{"compound": "baddeleyite-type HfO2", "system": "Ba(Hf)–Sn(Hf) complex, charge -1, spin 1/2, about C1 symmetry, nucleus: Hf with 7 O at 2.02 to 2.32 Å, 2.11 Å from the atom with the most spin", "method": "r²SCAN on HSE06 geometries", "net spin within the atom's Voronoi cell [electrons]": -0.001}
{"compound": "near-interface V_O at the 4H-SiC(1-100)/SiO2 interface", "system": "0.4 Å deep in the a-SiO2 layer measured from interface 1, bonded to 2 Si", "method": "DFT-HSE06", "remark": "one site in one model; its rebonding leaves an atom further out short of a bond; involves a charge that breaks a bond of the interface's own; this method missed its lab check", "trap energy ET − EV for the 0/-1 transition, with EV of 4H-SiC [eV]": 2.73, "0/-1 transition level below the CBM of 4H-SiC [eV]": 0.40, "trap energy ET − EV for the 0/-1 transition, with respect to the a-SiO2 valence band [eV]": 4.89, "energy from the 0/-1 transition level up to the amorphous SiO2 CBM [eV]": 2.58}
{"compound": "the aqueous cleavage of the Si-Cl bond of Si(SiH3)3-Cl (a cluster model of silicon after a halogen's etch) by water", "system": "no further explicit waters, etchant at 1 mol/L, direct path with no adduct", "method": "r²SCAN-D4/SMD//B3LYP-D4", "remark": "this method missed its lab check", "Gibbs free energy of association of the separated reactants into the reactant complex at 25 °C [kJ mol⁻¹]": 16.3, "activation free energy with respect to the isolated reactants at 25 °C (Si–Cl scission with Si–O formation and H transfer) [kJ mol⁻¹]": 103.2, "free energy of the product complex with respect to the isolated reactants at 25 °C [kJ mol⁻¹]": 29.1}
{"compound": "a Ga dangling bond (backed by three N) near the interface of SiO2 on the polar faces of Al0.25Ga0.75N", "system": "0.6 Å into the Al0.25Ga0.75N from interface 1, the metal face, (0001), of Al0.25Ga0.75N against SiO2, total charge 0, reaction: among the atoms of Ga• + NH3, a step that breaks N-H and forms Ga-H", "method": "DFT-r2SCAN", "remark": "one path at one site in one model; not checked against measurements", "ΔE_rxn [eV]": 1.27}